With DLPNO-CCSD(T)/CBS//B3LYP-D4 plus ωB97M-V/SMD solvation, we obtain for the conversion of CH3C(O)OOH and Si(OH)3(SiH2SiH3) to CH3COOH and Si(OH)3(OSiH2SiH3) in an aqueous medium (1 M undissociated species in pure water, implicit solvent only) (remark: checked against only a few measurements) a ΔG of reaction (25 °C) of -544.6 kJ mol⁻¹.
With rev-vdW-DF2, we obtain for Se_S in a puckered GeS single layer without substrate (remark: an unsure charge correction; its spin or shape changed in this method; such values missed their lab check) a (2+/1+) double donor level above the valence band of -0.38 eV, a (2+/1+) double donor level below the conduction band of 2.04 eV and a (+2/+1) transition level referenced to vacuum of -5.54 eV.
With B3LYP-D4/C-PCM, we obtain for the intermediate in the aqueous oxidation of the Si-Si bond of SiHF-Si on an edge of a ten-atom cage cut from silicon and capped with H, as on a (100) face (a cluster model of silicon) by peracetic acid with HF (3 further explicit waters, etchant at 1 mol/L, its parts already together, multistep oxidation; at this point: adduct) a r(Si–Si_leaving) of 2.374 angstrom, an internuclear separation R(Si–O) of the new bond of 1.905 angstrom and a new bond–leaving group bond angle of 85 degrees.
Calculations on a Ga atom (bonded to 4 O; 2.93 Å from the defect) at interstitial H (charge -1; as a hydroxyl; nearest metals Ga at 2.4 Å, Ga at 2.5 Å, Ga at 2.9 Å, Ga at 3.0 Å and Ga at 3.2 Å) in amorphous Ga-Zn-O with Ga:Zn = 5:1 with DFT-r2SCAN (remark: such values missed their lab check; a learned potential made the glass; metals trap two of the electrons; includes a lasting rearrangement of the glass) yield a C_Q (e²qQ/h) of ⁷¹Ga of -22.6 MHz and an electric-field-gradient (EFG) asymmetry η of 0.33.
Calculations on S on N's site next to Ti on Al's site in wurtzite AlN in P63mc (charge +1, spin 1/2, about Cs symmetry, nucleus: Al with 4 N at 1.86 to 1.94 Å, 2.76 Å from the atom with the most spin, mean of 2 alike) with DD-PBE0 on HSE06 geometries (remark: the isotropic part lacks core polarization) yield a ²⁷Al Fermi contact coupling A_iso of 12.9 MHz and a ²⁷Al dipolar hyperfine coupling b (A∥ = a_iso + 2b) of -0.46 MHz.
With r²SCAN+rVV10 with HSE06 band edges, we obtain for an I-for-S substitution in ordered GeSe0.25S0.75 in #2 (chemically ordered alloy, 2i site, 3 Ge neighbors, mean bond length 2.43 Å) (remark: a further charge may be stable; this method missed its lab check) a most positive stable charge state of 1 e and a lowest value of q among the stable charge states of 0.00 e.
Calculations on amorphous Cu50Ta50 with one added Y atom (relaxation started from the biggest holes in the network, averaged over sites) with DFT-r2SCAN (remark: not checked against measurements; a learned potential made the glass) yield an E_sol (ref. bulk Y) of 0.89 eV.
Calculations on a Ga atom (bonded to 4 O; 2.70 Å from the defect) at interstitial H (charge +1; as a hydroxyl; nearest metals Ga at 2.4 Å, In at 2.6 Å, Ga at 2.7 Å, Ga at 2.9 Å and Ga at 3.0 Å) in amorphous In-Ga-O with In:Ga = 1:5 with DFT-r2SCAN (remark: such values missed their lab check; a learned potential made the glass) yield a C_Q (e²qQ/h) of ⁷¹Ga of 14.2 MHz and an electric-field-gradient (EFG) asymmetry η of 0.74.